HSE06 on r²SCAN geometries gives an H atom (neighbours In at 1.81 Å (which has 5 O), Zn at 1.81 Å (4 O); nearest O at 2.63 and 2.86 Å) at an O vacancy holding one H (charge 0; as H on metal; the missing O was bonded to 1 In, 1 Ga and 1 Zn; nearest metals Zn at 1.7 Å, In at 2.0 Å, Ga at 2.4 Å, Ga at 3.4 Å and Ga at 3.6 Å) in amorphous InGaZnO4 (cooled at 3 K/ps) (remark: a learned potential made the glass; this form is never the stable one in HSE06) a net s spin on the atom (in its PAW sphere) of 0.001 electrons. LAK on r²SCAN geometries predicts that a Ga atom (neighbours O at 1.92, 1.92, 1.97 and 1.99 Å; nearest metal Ga at 2.95 Å; 1.7 Å from the defect) with the most spin in its sphere at an O vacancy (charge +1; the missing O was bonded to 3 Ga; nearest metals Ga at 1.7 Å, Ga at 1.9 Å, Ga at 2.0 Å, Ga at 3.1 Å and Ga at 3.4 Å) in Ga₂O₃ in the amorphous phase (remark: a learned potential made the glass; this form is never the stable one in HSE06) has a net s spin on the atom (in its PAW sphere) of 0.102 electrons, a net p spin on the atom (in its PAW sphere) of 0.075 electrons and a net d spin on the atom (in its PAW sphere) of 0.010 electrons.